Calculated properties

Within DFT-LDA, a neutral H interstitial in TlMnVBr6 (space group P312) (27-atom cell) is found to have a DOS within ~0.4 eV of EF of 0.429 states/eV per atom, a spin polarization near EF of 99.81 %, a total magnetization of the cell of 22 μ_B and a largest on-site spin moment of 4.325 μ_B.
Within r²SCAN+D3(BJ), HfZrTaTe6 (space group Cm) is found to have a DOS within ~0.4 eV of EF of 0.431 states/eV per atom and an energy relative to the composition-weighted average of Hf2TaTe6 and Zr2TaTe6 in their C2/m forms of -0.389 meV/atom.
Within r2SCAN meta-GGA, Cu at the Au position (Cu(Au)) in tetragonal AuPtCa2 (space group P4/mmm) (1 in 8) is found to have a DOS within ~0.4 eV of EF of 0.420 states/eV per atom.
tetragonal Ni2RuW (space group P4/mmm) was studied in DFT-LDA, where its DOS within ~0.4 eV of EF equals 0.756 states/eV per atom.
Within r2SCAN meta-GGA, Si at the Ge position (Si(Ge)) (site 1 of 2) in trigonal Co6USc3Ge2 (space group P3m1) (16.7% Si) is found to have a DOS within ~0.4 eV of EF of 0.974 states/eV per atom.
Cr at the Nb position (Cr(Nb)) in A15 PtNb3 (space group Pm-3n) (1 in 24) was studied in HSE06 hybrid DFT, where its DOS within ~0.4 eV of EF equals 0.736 states/eV per atom, its spin polarization near EF equals 1.78 %, its total magnetization of the cell equals 1.922 μ_B and its largest on-site spin moment equals 3.404 μ_B.
A neutral Au vacancy (4-fold site) in Ba2Au3Ga4Ge (space group P-4m2) (30-atom cell) was studied in HSE06 hybrid DFT, where its DOS within ~0.4 eV of EF equals 0.394 states/eV per atom.
A neutral N vacancy (V(N)) (next to 5 Ti and 1 Zr) in monoclinic Ti4Zr3HfN4 (space group Pm) (24-atom cell) was studied in r2SCAN meta-GGA, where its DOS within ~0.4 eV of EF equals 0.563 states/eV per atom.
Within HSE06 hybrid DFT, a neutral Ca-on-Mg antisite (Ca(Mg)) in tetragonal Cu4Mg2Ca (space group I4/mmm) (28-atom cell) is found to have a DOS within ~0.4 eV of EF of 0.327 states/eV per atom.
Within HSE06 hybrid DFT, Sb at the Cu position (Sb(Cu)) in L12 Cu3Au (space group Pm-3m) (1 in 24) is found to have a DOS within ~0.4 eV of EF of 0.225 states/eV per atom.
monoclinic Pt8Fe2Mn (space group C2/m) was studied in HSE06 hybrid DFT, where its DOS within ~0.4 eV of EF equals 0.406 states/eV per atom, its spin polarization near EF equals -32.45 % and its largest on-site spin moment equals 4.344 μ_B.
A neutral Ti vacancy (V(Ti)) in trigonal Mo2TiSiC4 (space group P3m1) (32-atom cell) was studied in r²SCAN+D3(BJ)-ATM, where its DOS within ~0.4 eV of EF equals 0.297 states/eV per atom.
Within AM05, a neutral O interstitial (O(i)) in cubic Pt7Sc (space group Fm-3m) (32-atom cell) is found to have a DOS within ~0.4 eV of EF of 0.920 states/eV per atom.
Zr at the Nb position (Zr(Nb)) in trigonal NbTaHf (space group P3m1) (1 in 9) was studied in MS1, where its DOS within ~0.4 eV of EF equals 1.228 states/eV per atom.
Within HSE03, tetragonal Ni4Ca3Si4N3 (space group I4/mmm) is found to have a DOS within ~0.4 eV of EF of 0.198 states/eV per atom.
Within r2SCAN meta-GGA, a neutral O interstitial (O(i)) in hexagonal Ir2B3 (space group P63/mmc) (70-atom cell) (remark: doubtful: the cells may differ in a second way, such as a distortion that only some of them made, so their differences needn't come from the stated change) is found to have a DOS within ~0.4 eV of EF of 0.190 states/eV per atom.